DFT results

trigonal ordered Mg0.25Cd0.75S0.625Se0.375 (space group P3m1) was studied in rMS-RPBEl (remark: doubtful: it includes the strain energy of another functional's geometry), where its formation energy from the elements equals -0.75 eV/atom.
triclinic C8H24Cl2CuN4O8 (space group P-1) was studied in r²SCAN+rVV10, where its formation energy from the elements equals -0.23 eV/atom.
Within rVV10, triclinic C18H12Cl4 (space group P-1) (remark: doubtful: the cell isn't fully relaxed) is found to have a formation energy from the elements of -0.11 eV/atom.
Within DFT-r2SCAN, trigonal PbMn2F6 (space group P-31m) is found to have a formation energy from the elements of -2.79 eV/atom.
triclinic C4H12F4O2Se2Sn2 (space group P-1) was studied in r²SCAN+D3(BJ), where its formation energy from the elements equals -0.75 eV/atom.
Within MACE-MPA-0 (machine-learned potential), Ca2Ni2Al (space group Immm) is found to have a formation energy from the elements of -0.33 eV/atom.
rhombohedral Ge3Bi2Se6 (space group R3m) was studied in r²SCAN+rVV10, where its formation energy from the elements equals -0.25 eV/atom.
cubic LiVRhTl (space group F-43m) was studied in PET-OMat-S+D3(BJ) (machine-learned potential), where its formation energy from the elements equals -0.05 eV/atom.